DFT results

At the ωB97M-V without VV10//ωB97X-D3(BJ) level, gaseous RuCl2(NH2) (name: amidodichlororuthenium) shows an electric dipole moment of 4.19 D.
According to PBE0-D3(BJ), gaseous SbCl3(NH3) has a molecular dipole moment of 6.02 D, a HOMO eigenvalue of -7.82 eV, a calculated E$_{gap}$ (HOMO-LUMO) of 6.21 eV, an E$_{ZPE}$ of 107.5 kJ mol⁻¹, a standard entropy S° at 298 K of 409 J/(mol K) and an ω of the strongest IR band (harmonic) of 1123 cm-1.
According to ωB97M-V without VV10//ωB97X-D3(BJ), gaseous SiH3I (name: iodosilane) has an electric dipole moment of 1.17 D.
At the rev-vdW-DF2 level, gaseous Ca(hmds)2(tmeda) (from the crystal with space group C2/c, 2 formula units per primitive cell, hypothetical packing copied from the Sr analogue) shows an electric dipole moment of 8.00 D and a ⟨Ca–N⟩ of 2.460 Å.
According to ωB97M-V without VV10//ωB97X-D3(BJ), gaseous MoCpH(CO)2 (name: dicarbonyl(cyclopentadienyl)hydridomolybdenum) (remark: a ground state's spin is unsure) has an electric dipole moment of 3.49 D.
According to ωB97M-V without VV10//ωB97X-D3(BJ), gaseous Mo(iPrCp)2 (name: bis(isopropylcyclopentadienyl)molybdenum) has an electric dipole moment of 0.80 D.
At the ωB97M-V without VV10//ωB97X-D3(BJ) level, gaseous [MgBr2]2 (name: magnesium dibromide dimer) shows an electric dipole moment of 0.02 D.
At the PBE0-D3(BJ) level, gaseous HfCpCl3 shows a molecular dipole moment of 4.04 D, a HOMO eigenvalue of -7.97 eV, a calculated E$_{gap}$ (HOMO-LUMO) of 6.31 eV, an E$_{ZPE}$ of 232.0 kJ mol⁻¹, a standard entropy S° at 298 K of 419 J/(mol K) and an ω of the strongest IR band (harmonic) of 365 cm-1.
According to PBE0-D3(BJ), gaseous Zr(nBu)Cl3 has a molecular dipole moment of 3.09 D, a HOMO eigenvalue of -7.77 eV, a calculated E$_{gap}$ (HOMO-LUMO) of 5.58 eV, an E$_{ZPE}$ of 325.7 kJ mol⁻¹, a standard entropy S° at 298 K of 475 J/(mol K) and an ω of the strongest IR band (harmonic) of 405 cm-1.
According to ωB97X-D3(BJ), gaseous RuH2(acac)2(CO) (acac: acetylacetonate) (remark: a species has a lower, rearranged form) has an electric dipole moment of 3.10 D.
According to ωB97M-V without VV10//ωB97X-D3(BJ), gaseous BH2(SiH3) (name: (silyl)borane) has an electric dipole moment of 0.37 D.
At the PBE0-D3(BJ) level, gaseous SeH(OSiMe3) shows a molecular dipole moment of 1.34 D, a HOMO eigenvalue of -6.54 eV, a calculated E$_{gap}$ (HOMO-LUMO) of 5.40 eV, an E$_{ZPE}$ of 322.2 kJ mol⁻¹, a standard entropy S° at 298 K of 425 J/(mol K) and an ω of the strongest IR band (harmonic) of 861 cm-1.
At the PBE0-D3(BJ) level, gaseous WCl5(SMe2) shows a molecular dipole moment of 5.74 D, a HOMO eigenvalue of -6.59 eV, a calculated E$_{gap}$ (HOMO-LUMO) of 2.44 eV, an E$_{ZPE}$ of 222.3 kJ mol⁻¹, a standard entropy S° at 298 K of 523 J/(mol K) and an ω of the strongest IR band (harmonic) of 349 cm-1.
According to PBE0-D3(BJ), gaseous BiPhCl2 has a molecular dipole moment of 3.99 D, a HOMO eigenvalue of -7.68 eV, a calculated E$_{gap}$ (HOMO-LUMO) of 5.61 eV, an E$_{ZPE}$ of 242.7 kJ mol⁻¹, a standard entropy S° at 298 K of 430 J/(mol K) and an ω of the strongest IR band (harmonic) of 319 cm-1.
According to PBE0-D3(BJ), gaseous Al(SiH3)3 has a molecular dipole moment of 0.07 D, a HOMO eigenvalue of -7.30 eV, a calculated E$_{gap}$ (HOMO-LUMO) of 4.68 eV, an E$_{ZPE}$ of 190.6 kJ mol⁻¹, a standard entropy S° at 298 K of 437 J/(mol K) and an ω of the strongest IR band (harmonic) of 837 cm-1.
According to ωB97M-V without VV10//ωB97X-D3(BJ), gaseous AlH3(OMe2) (name: (dimethyl ether)trihydridoaluminium) has an electric dipole moment of 5.09 D.
According to ωB97M-V without VV10//ωB97X-D3(BJ), gaseous Hf(NH3) (name: amminehafnium) has an electric dipole moment of 4.56 D.
According to ωB97M-V without VV10//ωB97X-D3(BJ), gaseous LaBr3 (name: lanthanum tribromide) has an electric dipole moment of 1.51 D.
According to scalar-relativistic r2SCAN, a pair of neutral Li and Ti atoms in vacuum (lowest-energy state found, μ > 0 for Ti(δ+) polarity) has a dipole moment at a separation of 0.07 Å of 1.28 D, a dipole moment at a separation of 0.1 Å of 1.44 D, a dipole moment at a separation of 0.125 Å of 1.39 D, a dipole moment at a separation of 0.15 Å of 0.64 D, a dipole moment at a separation of 0.2 Å of 0.38 D and a dipole moment at a separation of 0.25 Å of 0.28 D.
At the ωB97M-V without VV10//ωB97X-D3(BJ) level, gaseous GeMe(SiH3) (name: methyl(silyl)germanium) shows an electric dipole moment of 0.97 D.
According to ωB97X-D3(BJ), gaseous Al(acac)I2 (acac: acetylacetonate) has an electric dipole moment of 7.44 D.
According to scalar-relativistic r2SCAN, a pair of neutral Li and W atoms in vacuum (lowest-energy state found, μ > 0 for W(δ+) polarity) has a dipole moment at a separation of 0.9 Å of 1.83 D, a dipole moment at a separation of 1 Å of 1.53 D, a dipole moment at a separation of 1.1 Å of 1.10 D, a dipole moment at a separation of 1.2 Å of 0.59 D, a dipole moment at a separation of 1.3 Å of -0.01 D and a dipole moment at a separation of 1.4 Å of -0.65 D.
At the ωB97M-V without VV10//ωB97X-D3(BJ) level, gaseous SnCpCl3 (name: trichloro(cyclopentadienyl)tin) shows an electric dipole moment of 2.98 D.
According to rev-vdW-DF2, gaseous Ga(C17H32N3)(Me)2 (C17H32N3 has SMILES CCN(CC)C(=NC1CCCCC1)[N-]C1CCCCC1) (from the crystal with space group C2/c, 2 formula units per primitive cell, hypothetical packing copied from the Al analogue) has an electric dipole moment of 3.79 D, a ⟨Ga–N⟩ of 2.037 Å and a ⟨Ga–C⟩ of 1.978 Å.
According to PBE0-D3(BJ), gaseous SbH2(OH) has a molecular dipole moment of 1.40 D, a HOMO eigenvalue of -7.68 eV, a calculated E$_{gap}$ (HOMO-LUMO) of 6.41 eV, an E$_{ZPE}$ of 69.9 kJ mol⁻¹, a standard entropy S° at 298 K of 274 J/(mol K) and an ω of the strongest IR band (harmonic) of 1916 cm-1.
At the rev-vdW-DF2 level, gaseous Ga(PMe3)Cl3 (from the crystal with space group P21/m, 2 formula units per primitive cell, hypothetical packing copied from the Al analogue) shows an electric dipole moment of 8.51 D, a lowest harmonic frequency of 24 cm-1, a ⟨Ga–Cl⟩ of 2.180 Å and a ⟨Ga–P⟩ of 2.385 Å.
At the PBE0-D3(BJ) level, gaseous In(SiH3)Cl2 shows a molecular dipole moment of 3.86 D, a HOMO eigenvalue of -8.31 eV, a calculated E$_{gap}$ (HOMO-LUMO) of 6.12 eV, an E$_{ZPE}$ of 69.5 kJ mol⁻¹, a standard entropy S° at 298 K of 369 J/(mol K) and an ω of the strongest IR band (harmonic) of 830 cm-1.
According to ωB97X-D3(BJ), gaseous Rh(NH2)2Cl(CO)2 has an electric dipole moment of 3.41 D.
According to ωB97M-V without VV10//ωB97X-D3(BJ), gaseous IF2 (name: iodine difluoride) has an electric dipole moment of 0.91 D.
According to scalar-relativistic r2SCAN, a pair of neutral Ag and La atoms in vacuum (lowest-energy state found, μ > 0 for La(δ+) polarity) has a dipole moment at a separation of 0.35 Å of 5.57 D, a dipole moment at a separation of 0.4 Å of 4.55 D, a dipole moment at a separation of 0.45 Å of 2.30 D, a dipole moment at a separation of 0.5 Å of 1.81 D, a dipole moment at a separation of 0.6 Å of -0.51 D and a dipole moment at a separation of 0.7 Å of 3.35 D.
At the ωB97M-V without VV10//ωB97X-D3(BJ) level, gaseous SiF2(NiPr2) (name: (diisopropylamido)difluorosilicon) shows an electric dipole moment of 3.15 D.
According to ωB97M-V without VV10//ωB97X-D3(BJ), gaseous HN3 (name: hydrazoic acid) has an electric dipole moment of 1.69 D and an isotropic static electronic polarizability of 3.79 Å3.